Calculated properties

- fluorite PaO<sub>2</sub>, (110) slab, 7.6 Å thick: DFT-HSE06 E<sub>vac</sub> − E<sub>F</sub> 2.33 eV
- HfTiV<sub>2</sub>Se<sub>8</sub>, sheet: DFT-PBEsol E<sub>vac</sub> − E<sub>F</sub> 5.24 eV
- TiRh2Al3, (110) film, about 8 Å thick (on the ordered crystal's own axes), with Co for the outermost Al: DFT-PBEsol E<sub>vac</sub> − E<sub>F</sub> 4.53 eV
- TiPtAu, (001) film, approximately 8 Å thick, indexed in the unit cell of the ordered structure: DFT-PBEsol E<sub>vac</sub> − E<sub>F</sub> 5.15 eV
- AgCu4 (P4/nmm), (101) surface, 10.7 Å film: WC E<sub>vac</sub> − E<sub>F</sub> 4.29 eV
- CuPtSb (F-43m, no. 216), (110) slab, 6.4 Å thick: AM05 (remark: doubtful) E<sub>vac</sub> − E<sub>F</sub> 4.61 eV
- V<sub>2</sub>MoPd, (110) film, approx. thickness 11 Å, Ni instead of the outermost Pd: DFT-HSE06 E<sub>vac</sub> − E<sub>F</sub> 4.38 eV
- CaPt4Ge2 (P42/mnm), (001) surface, 7.9 Å film: DFT-PBEsol E<sub>vac</sub> − E<sub>F</sub> 4.51 eV
- Nb2Te3 (P21/m), (010) surface, 8.9 Å film: DFT-HSE06 (remark: doubtful: this k-mesh is coarse for a metal) E<sub>vac</sub> − E<sub>F</sub> 4.80 eV
- BaPd<sub>2</sub>Al<sub>5</sub> (Immm, no. 71), (010) slab, 18.3 Å thick: DFT-PBEsol E<sub>vac</sub> − E<sub>F</sub> 3.64 eV
- TiMoSi<sub>4</sub> (C2/m, no. 12), (001) slab, 14.1 Å thick: DFT-r2SCAN E<sub>vac</sub> − E<sub>F</sub> 4.36 eV
- Ta<sub>3</sub>Te<sub>2</sub> (I4/mmm, no. 139), sheet, 2-layer: rev-vdW-DF2 (remark: doubtful) E<sub>vac</sub> − E<sub>F</sub> 3.72 eV
- PtNiF<sub>2</sub> (R-3m, no. 166), (11-20) slab, 7.0 Å thick: HSE12 (remark: doubtful: this k-mesh is coarse for a metal) E<sub>vac</sub> − E<sub>F</sub> 4.38 eV
- TiNiGe<sub>2</sub> (P4/nmm, no. 129), (101) slab, 10.1 Å thick: r2SCAN+rVV10 E<sub>vac</sub> − E<sub>F</sub> 4.86 eV
- Ca<sub>2</sub>Pd<sub>3</sub> (Cmce, no. 64), (110) slab, 9.4 Å thick: DFT-r2SCAN E<sub>vac</sub> − E<sub>F</sub> 3.53 eV
- CaCuBi (F-43m, no. 216), (110) slab, 11.6 Å thick: SOGGA (remark: doubtful) E<sub>vac</sub> − E<sub>F</sub> 3.34 eV
- Sc<sub>2</sub>SiSe (Cmcm, no. 63), (110) slab, 7.6 Å thick: MS0 E<sub>vac</sub> − E<sub>F</sub> 2.64 eV
- HgBiAs (R3m, no. 160), (11-20) slab, 4.0 Å thick: DFT-r2SCAN E<sub>vac</sub> − E<sub>F</sub> 4.48 eV
- PdNi<sub>2</sub>Al<sub>3</sub> (P4/mmm, no. 123), (110) slab, 6.2 Å thick: DFT-PBEsol E<sub>vac</sub> − E<sub>F</sub> 4.81 eV
- CaSc2Pd2 (P4/mbm), (100) surface, 7.8 Å film: HISS E<sub>vac</sub> − E<sub>F</sub> 3.58 eV
- Ni3Cu2Al (P-3m1), (0001) surface, 12.3 Å film: DFT-PBEsol E<sub>vac</sub> − E<sub>F</sub> 4.99 eV
- Ni<sub>4</sub>ZnAl (C2/m, no. 12), (100) slab, 15.3 Å thick: DFT (LDA) E<sub>vac</sub> − E<sub>F</sub> 4.81 eV
- Y<sub>4</sub>Zn<sub>3</sub>Sn (R-3m, no. 166), (10-10) slab, 4.4 Å thick: DFT-PBEsol E<sub>vac</sub> − E<sub>F</sub> 3.30 eV
- FeIrGa (P-62m, no. 189), (10-10) slab, 4.1 Å thick: DFT-HSE06 E<sub>vac</sub> − E<sub>F</sub> 4.64 eV
- Hf<sub>2</sub>ZrV<sub>2</sub>Se<sub>10</sub> (C2/m, no. 12), sheet, 2-layer: HSE06+D3(BJ) (remark: doubtful: this k-mesh is coarse for a metal) E<sub>vac</sub> − E<sub>F</sub> 6.14 eV
- PdAu<sub>3</sub>In<sub>3</sub>Sn<sub>3</sub> (P3m1, no. 156), (11-20) slab, 4.4 Å thick: DFT-r2SCAN E<sub>vac</sub> − E<sub>F</sub> 4.23 eV
- Zr2AuGe2 (P4/mbm), (100) surface, 3.4 Å film: DFT-r2SCAN E<sub>vac</sub> − E<sub>F</sub> 4.66 eV
- NpSe (Fm-3m, no. 225), (110) slab, 10.1 Å thick: DFT (LDA) E<sub>vac</sub> − E<sub>F</sub> 3.15 eV
- SrCaAuAl (Amm2, no. 38), (110) slab, 9.4 Å thick: DFT-PBEsol E<sub>vac</sub> − E<sub>F</sub> 3.11 eV
- HfZr<sub>3</sub>NbN<sub>5</sub> (I4mm, no. 107), (110) slab, 4.5 Å thick: DFT-r2SCAN E<sub>vac</sub> − E<sub>F</sub> 2.63 eV
- Sc<sub>4</sub>Ru<sub>2</sub>ZnGa (R-3m, no. 166), (11-20) slab, 11.4 Å thick: SOGGA E<sub>vac</sub> − E<sub>F</sub> 3.75 eV
- CoCu<sub>2</sub>Al, (11-20) film, thickness ≈ 8 Å: DFT-HSE06 (remark: doubtful) E<sub>vac</sub> − E<sub>F</sub> 4.36 eV